Q: What does r²SCAN give for rhombohedral palladium chromium oxide (PdCrO2) in R-3m, no. 166?
A: The shear modulus μ is 72 GPa and the E is 192 GPa.

Q: What does r2SCAN+rVV10 give for monoclinic GeAsTe3 in P2_1/m, no. 11?
A: The shear modulus μ is 16 GPa and the E is 41 GPa.

Task: estimate the r2SCAN+rVV10 result for monoclinic sodium bismuth oxide (Na2Bi4O7) in C2/c, no. 15.
Answer: shear modulus μ 12 GPa and E 30 GPa

Task: estimate the r²SCAN result for PaSc3Os4 in Im-3m.
Answer: shear modulus μ 84 GPa and E 219 GPa

Q: What does r²SCAN give for Sr3VO6 in Cmc21?
A: The shear modulus μ is 28 GPa and the E is 74 GPa.

Q: What does r2SCAN+rVV10 give for Sn4TeS3 in P-1?
A: The shear modulus μ is 19 GPa and the E is 47 GPa.

Q: What does r2SCAN+U give for triclinic lithium copper tungsten oxide (Li2CuW2O8) in P-1, no. 2?
A: The shear modulus μ is 53 GPa and the E is 134 GPa.

Q: What does r²SCAN give for Tl2SnCl6 in Fm-3m?
A: The shear modulus μ is 9 GPa and the E is 23 GPa.